Formula	Symmetry	Case	Method	Remark	Vacuum work function [eV]
rhombohedral PdNiCu2 (11-20) surface	R-3m	3.9 Å film	v2-sregTM	-	4.66
Cu2Sb2Se5	C2/m	sheet, 2 layers	vdW-DF2	-	5.88
orthorhombic LaAsS (010) surface	Pnma	3.9 Å film	HSE06	doubtful	4.82
Sr2Ag6Sn	-	(10-10) slab, about 10 Å thick (on the ordered crystal's own axes)	vdW-DF-cx	-	2.46